Calculated properties

- Rb2K2SI2 (I4/mmm): r2SCAN+rVV10 shifted to the HSE06 gap ordinary refractive index at 589 nm 1.74, refractive index along the c axis at 589 nm 1.77
- La4NiRh (P21/m): r²SCAN calculated density 6.90 g/cm³
- Rb5KAt6 (C2/m): r2SCAN+rVV10 formation energy relative to the convex hull 2 meV per atom, calculated density 4.67 g/cm³, formation energy per atom including spin-orbit coupling -1.396 eV per atom
- Pd6Ag2Sn (C2/m), recoil-free γ-ray resonance absorption by tin-119: r²SCAN δIS (Sn, rel. to CaSnO3 or SnO2) 1.53 mm/s, Mössbauer quadrupole splitting of tin 0.08 mm/s, principal EFG component Vzz at the Sn site -0.90 ×10²¹ V/m², asymmetry parameter η of the Sn EFG tensor 0.40
- BaFeCr2O8 (P-1): r2SCAN+U principal EFG component Vzz at the Cr site 1.84 ×10²¹ V/m², asymmetry parameter η of the Cr EFG tensor 0.19, abs(CQ) for Cr 6.68 MHz, highest nuclear quadrupole resonance frequency of chromium 3.36 MHz
- Y5In2Bi (I4/mcm): r²SCAN Curie temperature 158 K, magnetic transition temperature (MFA) 210 K, Curie–Weiss temperature 210 K, magnon band width 427 meV
- La3Pt2Au4 (C2/m): r²SCAN average interband ε₂ between 800 and 2500 nm 30
- Mn2Te3 (C2/m): r2SCAN+rVV10 volume per atom 26 Å3/atom
- Na2Ca3Al2F14 (I213): r2SCAN shifted to the HSE06 gap absorption threshold for vertical transitions at α = 10 μm⁻¹ 10.43 eV, direct-transition absorption coefficient α(589 nm) 0.00 per μm, theoretical maximum power conversion efficiency of a 0.5 μm thick solar cell from direct absorption 0.0 %
- Rb2HgNpCl6 (R3): r2SCAN+U Np magnetic moment 2.88 Bohr magnetons
- K3GeO3(NH2) (P-1): r²SCAN principal EFG component Vzz at the Ge site 5.41 ×10²¹ V/m², asymmetry parameter η of the Ge EFG tensor 0.06, abs(CQ) for Ge 25.7 MHz, highest nuclear quadrupole resonance frequency of germanium 4.27 MHz, principal EFG component Vzz at the N site -6.06 ×10²¹ V/m², asymmetry parameter η of the N EFG tensor 0.43
- Y7Pd2Se2 (Imm2): r²SCAN fractional change in magnetic moment per fractional change in volume 0.46, hydrostatic bulk modulus 64.2 GPa
- Hf3Zr2Ge3 (P63/mcm): r²SCAN interband ε2 at 3 eV 15, interband ε2 at 5 eV 11
- Cs2CuF6 (I4/mmm): r²SCAN avg. Bader vol. (Cs) 34.6 Å^3, avg. Bader vol. (Cu) 6.3 Å^3, avg. Bader vol. (F) 15.5 Å^3
- V4OF11 (P1): r2SCAN+U saturation magnetisation μ_0M_s 0.41 T
- LaYNi (P21/m): r²SCAN DOS(EF) 0.82 per eV per atom
- Sc3Au4Al2 (C2/m): r²SCAN avg. Bader vol. (Sc) 11.3 Å^3, avg. Bader vol. (Au) 28.8 Å^3, avg. Bader vol. (Al) 8.9 Å^3
- Ba2Rh3AgBi4 (P-4m2): r2SCAN+rVV10 bandgap calculated with spin–orbit coupling (SOC) 0.00 eV
- LaCuAuSn2 (P4/nmm): r²SCAN DOS(EF) 0.37 per eV per atom
- Ba3Ga2SnSi (Imm2): r²SCAN unscreened Drude plasma frequency ħω_p 2.10 eV, smallest principal value of unscreened ħω_p 0.72 eV, ħω of the lowest plasmon 10.42 eV, threshold photon energy ħω_ib for interband absorption 0.35 eV, solar energy absorption of an opaque layer 58 %, visible light transmission (VLT) through a 10 nm film 29 %
- C11H8BrHgI2N3O (C2/m): r2SCAN+rVV10 avg. Bader vol. (Br) 38.7 Å^3
- pyrite-type SnO2: r²SCAN electron DOS effective mass 0.18 m_e, conduction-band effective DOS at 300 K 1.9e+18 cm^-3, effective hole mass 2.9 m_e, hole density-of-states effective mass 15 m_e, effective density of states in the valence band at 300 K 1.5e+21 cm^-3, energy separation between the two highest valence bands 0.00 eV
- IrIn2Ga (I41/amd): r²SCAN first-order pressure coefficient of the electronic gap -12.6 meV/GPa, calculated ∂Eg/∂(ln V) 0.90 eV, calculated volume deformation potential of the minimum direct band gap 1.61 eV, hydrostatic bulk modulus 71.2 GPa
- PbPtF6 (R-3m): r2SCAN shifted to the HSE06 gap+SOC absorption threshold for vertical transitions at α = 1 μm⁻¹ 4.31 eV, calculated E_onset − Eg 0.76 eV, absorption threshold for vertical transitions at α = 10 μm⁻¹ 6.11 eV, direct-transition absorption coefficient α(589 nm) 0.00 per μm, theoretical maximum power conversion efficiency of a 0.5 μm thick solar cell from direct absorption 0.0 %